{"formula": "P at the Σ9 (114)[1-10] symmetric tilt grain boundary in bcc Mo", "case": "substituting for Mo, 1.19 solute atoms per nm²", "xc": "r2SCAN", "min. P-Mo interatomic distance, d_min [Å]": 2.48, "P solute Bader net charge [e]": -1.21, "expansion normal to the boundary relative to the clean boundary [Å]": -0.08}
{"formula": "H2* ⟶ 2 H* on NiSi2(111) with Si termination", "xc": "harmonic transition-state theory on r2SCAN+rVV10//rev-vdW-DF2", "remark": "the same calculation in rev-vdW-DF2 missed its lab check on barriers", "log10 k_f(200 °C) in s⁻¹": 1.9, "log10 k_f(300 °C) in s⁻¹": 3.2, "log10 k_f(400 °C) in s⁻¹": 4.0, "log10 of the reverse rate constant in s⁻¹ at 300 °C, per site at unit coverages": 0.0, "log10 of the reactive uptake coefficient per gas-surface collision at T = 300 °C": -8.1}